- trigonal HfTa2C3 [P-3m1, no. 164]: r2SCAN meta-GGA density of states N(E) averaged over approximately EF ± 0.2 eV 0.269 states/eV per atom
- orthorhombic Mn2Au2P [Cccm, no. 66]: DFT (PBE) cell parameter a 6.682 Å, lattice parameter b 7.836 Å, length of lattice vector c 6.329 Å